Computed values

* iridium cobalt nickel silicide IrCoNiSi6 (I4mm): DFT (PBEsol) ΔHf -0.55 eV/atom
* intermetallic WMo2 (I4/mmm): SevenNet-l3i5 (machine-learned potential) ΔHf -0.04 eV/atom
* hafnium zirconium tungsten oxide HfZr2WO8 (P-4m2): r²SCAN+D3(BJ) ΔHf -3.19 eV/atom
* SnGe2N4 (P21/m): DFT (PBE) ΔHf 0.15 eV/atom